First-principles data

cubic LaAlO₃ in Pm-3m, +2% uniaxial strain along [110] by PBE (remark: without LO-TO splitting) -> highest optical phonon frequency at Γ 656 cm^-1
Ga₂AlAs₃ in Imm2 by GFN1-xTB (tight binding) (remark: without LO-TO splitting) -> highest optical phonon frequency at Γ 325 cm^-1